## orthorhombic Cu1 Mg5 Pd2 in #55, Mg-site Al ($\mathrm{Al_{Mg}}$) (13-fold site), 1 in 20
HSE06 hybrid DFT results
substitution energy: -0.38 eV

## La2Ru3RhGe4 in P-4m2, neutral La-on-Ru antisite (site 1 of 3), 30-atom cell
r2SCAN meta-GGA results
DOS near E$_F$ (about ±0.4 eV): 0.501 states/eV per atom

## orthorhombic Cr4 Fe1 Ir4 in #44
r2SCAN meta-GGA results
DOS near E$_F$ (about ±0.4 eV): 1.175 states/eV per atom
G$_H$: 156.4 GPa
VRH Young's modulus: 403.9 GPa
VRH Poisson's ratio: 0.291
longitudinal sound velocity v$_l$ (polycrystalline): 5.928 km/s
isotropic aggregate V$_S$: 3.218 km/s

## trigonal S5 Se5 Sn4 V1 in #156, neutral Li at an interstitial site ($\mathrm{Li_{i}}$), 45-atom cell, from the pure elements
PET-OMat-S (machine-learned potential) results
remark: doubtful: it includes the strain energy of another functional's geometry
formation enthalpy: -1.56 eV

## trigonal Ag1 Co2 in #164
DFT (PBEsol) results
DOS near E$_F$ (about ±0.2 eV): 0.771 states/eV per atom
spin polarisation near the Fermi level: -58.50 %
largest on-site spin moment: 1.708 μ_B

## monoclinic C5 Ge3 Si6 Sn2 in #6, neutral Ge antisite on the Sn site ($\mathrm{Ge_{Sn}}$) (next to 2 C), 32-atom cell
DFT-LDA results
DOS near E$_F$ (about ±0.4 eV): 0.164 states/eV per atom

## BaIrO3 in P63mc, (11-20) surface, 11.4 Å film
HSE06 hybrid DFT results
remark: doubtful
work function Φ: 4.56 eV

## hexagonal Hf1 Zr2(10$\bar{1}$0) in #191, 8.6 Å film
r2SCAN meta-GGA results
DOS near E$_F$ (about ±0.2 eV): 1.189 states/eV per atom

## monoclinic Pd1 Se4 Sn1 in #12, atomically thin sheet, 1 layer
HSE06+D3 results
computed direct band gap: 1.306 eV

## trigonal Al3 Co1 Sn2 Y3 in #157, neutral vacancy on the Al sublattice ($\mathrm{V_{Al}}$), 27-atom cell, from the pure elements
r2SCAN meta-GGA results
remark: doubtful: it includes the strain energy of another functional's geometry
formation enthalpy: 1.95 eV

## NiCu11Sn4 in Pmm2, neutral Sn-on-Cu antisite (site 1 of 6), 32-atom cell, from the pure elements
HSE06 hybrid DFT results
remark: doubtful: it includes the strain energy of another functional's geometry
formation enthalpy: 1.61 eV

## CuAl3 in P-3m1, In substituting for Al (site 5 of 7), 8.33% In
DFT-LDA results
DOS near E$_F$ (about ±0.4 eV): 0.356 states/eV per atom

## tetragonal Hf1 Nb2 Sn2 Zr1 in #107, neutral Nb antisite on the Sn site ($\mathrm{Nb_{Sn}}$) (next to 1 Hf, 4 Nb and 4 Zr), 30-atom cell, from the pure elements
DFT (PBEsol) results
formation enthalpy: 3.00 eV

## CuAl2-type AgIn$_2$(100), 13.6 Å film
r2SCAN meta-GGA results
DOS near E$_F$ (about ±0.2 eV): 0.425 states/eV per atom

## Ti4Cr2C3N3 in P3m1
DFT (PBEsol) results
unit cell dimension a: 2.993 angstrom
c-axis lattice parameter: 14.31 angstrom

## Se4 Te1 V1, atomically thin sheet
TM results
computed width of the largest electronic gap close to E$_F$: 0.201 eV
computed E$_{gap}$ (HOMO-LUMO): 0.201 eV